At the AM05 level, Cu2 Ge2 Ni3 in R-3m, #166 shows a DOS near EF (about ±0.4 eV) of 0.464 states/eV per atom.